Simulation summary

compound  method  remark  result
a-Ni68Si27Ta5  r2SCAN  a learned potential made the glass; this method failed its lab check  total thermal conductivity k (100 K) 2.19 W/mK; total thermal conductivity k (150 K) 3.15 W/mK; total thermal conductivity k (200 K) 4.06 W/mK; total thermal conductivity k (250 K) 4.94 W/mK; total thermal conductivity k (400 K) 7.52 W/mK; total thermal conductivity k (500 K) 9.22 W/mK
a-Ti65P18Al17  r2SCAN  a learned potential made the glass; this method failed its lab check  total thermal conductivity k (100 K) 1.70 W/mK; total thermal conductivity k (150 K) 2.43 W/mK; total thermal conductivity k (200 K) 3.08 W/mK; total thermal conductivity k (250 K) 3.71 W/mK; total thermal conductivity k (400 K) 5.55 W/mK; total thermal conductivity k (500 K) 6.78 W/mK
amorphous W50B40Ta10  r2SCAN  a learned potential made the glass; this method failed its lab check  total thermal conductivity k (600 K) 9.06 W/mK
a-Mo72Ti16Ta12  r2SCAN  a learned potential made the glass; some cells are partly ordered; this method failed its lab check  total thermal conductivity k (600 K) 13.3 W/mK